DFT results

According to DFT (PBEsol), ordered In<sub>0.5</sub>Ga<sub>0.5</sub>N (space group #8) (remark: without LO-TO splitting) has a top zone-centre optical mode of 666 cm-1. At the PET-OMAD-S (machine-learned potential) level, Ga<sub>2</sub>NP (space group #156) (remark: without LO-TO splitting) shows a top zone-centre optical mode of 550 cm-1. According to DFT (PBEsol), LiBaP (space group #189) (ε<sub>biax</sub> = +1.6% in the (0001) plane) (remark: without LO-TO splitting) has a top zone-centre optical mode of 284 cm-1. According to DFT (r2SCAN), Hg4SeTe3 (space group P-4m2) (remark: without LO-TO splitting) has a top zone-centre optical mode of 147 cm-1.